Formula, Method, Remark, Result
amorphous 73.4SiO2·20.3Al2O3·6.3P2O5, r²SCAN+rVV10, a learned potential made the glass, average Al Born effective charge Z* 2.72 e; average O Born effective charge Z* -1.63 e; average P Born effective charge Z* 3.54 e; average Si Born effective charge Z* 3.18 e
a-Al0.53Mg0.47O1.137N0.086, r²SCAN+rVV10, a learned potential made the glass, average Al Born effective charge Z* 2.56 e; average Mg Born effective charge Z* 1.97 e; average N Born effective charge Z* -2.11 e; average O Born effective charge Z* -1.86 e
amorphous Al62Si38 oxide, r²SCAN+rVV10, a learned potential made the glass, average Al Born effective charge Z* 2.77 e; average O Born effective charge Z* -1.73 e; average Si Born effective charge Z* 3.17 e
amorphous 71.4SiO2·9.9La2O3·12.1TiO2·6.6ZrO2, r²SCAN+rVV10, a learned potential made the glass, average La Born effective charge Z* 3.96 e; average O Born effective charge Z* -1.89 e; average Si Born effective charge Z* 3.36 e; average Ti Born effective charge Z* 3.88 e; average Zr Born effective charge Z* 4.64 e
amorphous GeSb2Te4, r²SCAN+rVV10, a learned potential made the glass, average Ge Born effective charge Z* 2.33 e; average Sb Born effective charge Z* 3.43 e; average Te Born effective charge Z* -2.30 e
amorphous 92.5SiO2·7.5P2O5, r²SCAN+rVV10, a learned potential made the glass; the cells have voids, average O Born effective charge Z* -1.56 e; average P Born effective charge Z* 3.36 e; average Si Born effective charge Z* 3.22 e
amorphous Si90Al10 oxynitride with 20% N, r²SCAN+rVV10, a learned potential made the glass, average Al Born effective charge Z* 2.75 e; average N Born effective charge Z* -2.01 e; average O Born effective charge Z* -1.72 e; average Si Born effective charge Z* 3.19 e
amorphous 49.5Al2O3·37.4B2O3·13.1SiO2, r²SCAN+rVV10, a learned potential made the glass, average Al Born effective charge Z* 2.76 e; average B Born effective charge Z* 2.20 e; average O Born effective charge Z* -1.66 e; average Si Born effective charge Z* 3.19 e
amorphous 58.4Al2O3·18.6Ta2O5·23HfO2, r²SCAN+rVV10, a learned potential made the glass, average Al Born effective charge Z* 3.00 e; average Hf Born effective charge Z* 4.70 e; average O Born effective charge Z* -2.08 e; average Ta Born effective charge Z* 5.30 e
amorphous 35.3Al2O3·52.9SiO2·11.8P2O5, r²SCAN+rVV10, a learned potential made the glass, average Al Born effective charge Z* 2.74 e; average O Born effective charge Z* -1.64 e; average P Born effective charge Z* 3.50 e; average Si Born effective charge Z* 3.15 e
a-Si47N43O10 (2.589 g/cc), r²SCAN+rVV10, a learned potential made the glass, average N Born effective charge Z* -2.55 e; average O Born effective charge Z* -2.11 e; average Si Born effective charge Z* 2.79 e
amorphous 42.5B2O3·24.2Al2O3·33.3SiO2, r²SCAN+rVV10, a learned potential made the glass, average Al Born effective charge Z* 2.73 e; average B Born effective charge Z* 2.22 e; average O Born effective charge Z* -1.61 e; average Si Born effective charge Z* 3.24 e
amorphous 40.9Ga2O3·40.9In2O3·18.2ZnO, r²SCAN+rVV10, a learned potential made the glass, average Ga Born effective charge Z* 2.98 e; average In Born effective charge Z* 3.26 e; average O Born effective charge Z* -2.08 e; average Zn Born effective charge Z* 2.15 e
amorphous In41Si24Sn23Mg12 oxide, r²SCAN+rVV10, a learned potential made the glass, average In Born effective charge Z* 3.23 e; average Mg Born effective charge Z* 2.16 e; average O Born effective charge Z* -1.95 e; average Si Born effective charge Z* 3.25 e; average Sn Born effective charge Z* 3.95 e
amorphous 35HfO2·35TiO2·30ZrO2, r²SCAN+rVV10, a learned potential made the glass, average Hf Born effective charge Z* 5.17 e; average O Born effective charge Z* -2.54 e; average Ti Born effective charge Z* 4.83 e; average Zr Born effective charge Z* 5.26 e
amorphous 65B2O3·35Al2O3, r²SCAN+rVV10, a learned potential made the glass, average Al Born effective charge Z* 2.76 e; average B Born effective charge Z* 2.20 e; average O Born effective charge Z* -1.59 e